Calculated properties

crystal; symmetry; functional; result
Sr₅Ca₂Zn₂; #64; DFT-r2SCAN; "mean Bader charge (Sr) 0.92 e; mean Bader charge (Ca) -0.75 e; mean Bader charge (Zn) -1.54 e"
YVCo₂Sb₂; #31; DFT-r2SCAN; "mean Bader charge (Y) 1.59 e; mean Bader charge (V) 1.08 e; mean Bader charge (Co) -0.77 e; mean Bader charge (Sb) -0.56 e"